Calculated properties

Calculations on BaVO2(AsO4) (space group P21/c) with r2SCAN meta-GGA yield a dE_g/dP of -15.1 meV/GPa, a theoretical change in band gap per unit volumetric strain of 0.91 eV, a theoretical volume deformation potential of the minimum direct band gap of 0.88 eV and a bulk modulus of 60.1 GPa.
Calculations on orthorhombic ZnSrO2 (space group Pna21) with r2SCAN meta-GGA yield a dE_g/dP of 23.2 meV/GPa, a theoretical change in band gap per unit volumetric strain of -2.10 eV, a theoretical volume deformation potential of the minimum direct band gap of -2.10 eV and a bulk modulus of 90.5 GPa.
With r2SCAN meta-GGA, we obtain for monoclinic DyLiO2 (space group P21/c) (remark: 4f levels left out) a dE_g/dP of 51.3 meV/GPa, a theoretical change in band gap per unit volumetric strain of -5.62 eV, a theoretical volume deformation potential of the minimum direct band gap of -5.59 eV and a bulk modulus of 110 GPa.
With r2SCAN+U, we obtain for tetragonal AlFeSrO4 (space group I-4) a dE_g/dP of -139 meV/GPa, a theoretical change in band gap per unit volumetric strain of 6.14 eV, a theoretical volume deformation potential of the minimum direct band gap of 6.35 eV, a log-log slope of magnetic moment versus volume of 0.04 and a bulk modulus of 44.1 GPa.
Calculations on trigonal InScPbBr6 (space group P312) with r2SCAN+rVV10 yield a dE_g/dP of -261 meV/GPa, a theoretical change in band gap per unit volumetric strain of 4.53 eV, a theoretical volume deformation potential of the minimum direct band gap of 4.56 eV and a bulk modulus of 17.4 GPa.
With r2SCAN meta-GGA, we obtain for CaLa2RuO6 (space group P21/c) a dE_g/dP of 0.5 meV/GPa, a theoretical change in band gap per unit volumetric strain of -0.08 eV, a log-log slope of magnetic moment versus volume of 0.09 and a bulk modulus of 147 GPa.
With r2SCAN+U, we obtain for triclinic V2LuO6 (space group P-1) a dE_g/dP of -18.8 meV/GPa, a theoretical change in band gap per unit volumetric strain of 1.99 eV, a theoretical volume deformation potential of the minimum direct band gap of 2.17 eV, a log-log slope of magnetic moment versus volume of 0.43 and a bulk modulus of 105 GPa.
Calculations on Na2CaP2S6·8H2O (space group C2/c) with r2SCAN+rVV10 yield a dE_g/dP of 71.4 meV/GPa, a theoretical change in band gap per unit volumetric strain of -2.05 eV, a theoretical volume deformation potential of the minimum direct band gap of -2.05 eV and a bulk modulus of 28.7 GPa.